Calculated properties

surface reaction Ti(N(CH3)2)2Cl2(ads) + Al(CH3)2Cl(ads) → Ti(N(CH3)2)2Cl(ads) + Al(CH3)2Cl2(ads) on aluminum-terminated γ-TiAl(110) by RPBE//rev-vdW-DF2 (remark: this method puts whole depositions too far uphill) → reaction energy with each species adsorbed separately -0.20 eV